DFT results

gaseous V(NtBu)Cl3, name: (tert-butylimido)trichlorovanadium by r²SCAN-D4//ωB97X-D3(BJ) (remark: not checked against measurements) -> EA_vert 1.83 eV
gaseous Fe(CO)3(PF3), name: tricarbonyl(trifluorophosphine)iron by PBE0-D3(BJ)//ωB97X-D3(BJ) (remark: not checked against measurements; the double hybrid and the other functionals disagree; a ground state's spin is unsure) -> EA_vert 1.64 eV